Within PBE0-D3(BJ)//ωB97X-D3(BJ), the formation of rearranged CH<sub>3</sub>OCF<sub>2</sub>⁻ and neutral H by DEA to CHF<sub>2</sub>OCH<sub>3</sub> in the gas phase (parent molecule: difluoromethyl methyl ether) (remark: not checked against measurements) is found to have an E<sub>th</sub> (thermochemical, 0 K) of 0.47 eV. the gas-phase dissociative electron attachment e⁻ + SiFCl → SiCl + F⁻ was studied in ωB97M-V//ωB97X-D3(BJ) (remark: not checked against measurements), where its E<sub>th</sub> (thermochemical, 0 K) equals 3.07 eV. gaseous La(iPr-fmd)⁻ (doublet, anion of: (N,N'-diisopropylformamidinato)lanthanum) was studied in ωB97X-D3(BJ), where its zero-point energy E<sub>ZP</sub> equals 5.862 eV. Within rev-vdW-DF2, one Bi atom on suspended single-layer 1H-TaS<sub>2</sub> with one O substituting for S on the upper side (binding site reached from above the sheet) (remark: the same calculation in r2SCAN+rVV10 missed its lab check) is found to have a height relative to the layer mid-plane (negative below) of 2.90 Å. Within r2SCAN+rVV10, a surface O atom (bonded to 3 Al; 0.7 Å below the surface's top heavy atom) of bare a-Al<sub>2</sub>O<sub>3</sub> (remark: one small patch, and a learned potential made the glass) is found to have a min. O-Al bond distance of 1.70 Å and a length of the longest oxygen–aluminum bond of 1.96 Å. The 13 O atoms (those within 4 Å of the defect) at interstitial H (charge -1; as H on metal; nearest metals Zn at 1.6 Å, Ga at 2.2 Å, Ga at 2.4 Å, Ga at 2.9 Å and Ga at 3.0 Å) in amorphous gallium zinc oxide with an atomic Ga:Zn ratio of 1:1 was studied in DFT-r2SCAN (remark: not checked against measurements; a learned potential made the glass; usually not the lowest form at this charge; without the cell's charged background, about 0.2 eV higher per unit of positive charge), where its average O 1s XPS binding-energy shift (initial-state approximation, referenced to the same atoms without the defect) equals -0.06 eV. the dissociation of TaF<sub>5</sub>(OH<sub>2</sub>) into TaF<sub>4</sub>(OH<sub>2</sub>) and F in the gas phase was studied in r2SCAN-D4//ωB97X-D3(BJ) (remark: not checked against measurements), where its bond dissociation energy at 0 K equals 6.35 eV. Si_Sb at the (110) APB in cubic GaSb (F-43m) (net charge -1, measured from its energy on the bulk site) was studied in PBEsol on rescaled r2SCAN geometries (VASP) (remark: not checked against measurements), where its site energy ΔE with a coordination shell of 3 Ga and 1 Sb, 1.2 Å from the central plane of the planar defect equals -0.111 eV and its relative energy of the site adjacent to 4 gallium atoms at a distance of 3.2 Å from the middle of the fault equals 0.020 eV. Within a collision-limit estimate on CCSD(T)//PBE0-D3(BJ), the gas-phase reaction Se(NMe2) → Se + NMe2 (remark: not checked against measurements) is found to have a common logarithm of an upper bound on the high-pressure-limit rate constant in s⁻¹ at 200 °C of -9.7, a common logarithm of an upper bound on the high-pressure-limit rate constant in s⁻¹ at 300 °C of -5.1 and a common logarithm of an upper bound on the high-pressure-limit rate constant in s⁻¹ at 400 °C of -1.9. the reaction CNC(CH2)NC* → CH2CNC* + CN* on Ru(0001) precovered with 3.9 N per nm² (1.02 nm² cell) was studied in r2SCAN+rVV10//rev-vdW-DF2 (remark: the same calculation in rev-vdW-DF2 missed its lab check on clean surfaces' barriers; the layer rearranges into a higher form than its reference, and a lower one may exist; the search may have missed a lower arrangement of the layer), where its forward activation barrier from the adsorbed reactant equals 1.17 eV, its reverse reaction barrier with respect to separately adsorbed products equals 1.02 eV and its TS energy shift, covered minus clean surface, gas-referenced equals 1.26 eV. An O atom (bonded to 3 In and 1 Zn at 2.01 to 2.27 Å) in amorphous In-Ga-Zn oxide (In:Ga:Zn = 4:1:1) (defect-free, quenched sample 2) was studied in HSE06 on r2SCAN geometries (remark: such values missed their lab check; a learned potential made the glass), where its ¹⁷O quadrupole coupling constant (C_Q) equals -1.38 MHz. polar orthorhombic (Pca21) ZrO2 with Sr on 3.12% of the cation sites and compensating vacancies on 1.56% of the O sites ((001) film at +1% biaxial strain, one quasi-random Zr31SrO63 cell) was studied in r2SCAN+rVV10, where its average Bader charge per Sr atom equals 1.59 e, its average Bader charge per Zr atom equals 2.69 e and its average Bader charge per O atom equals -1.35 e.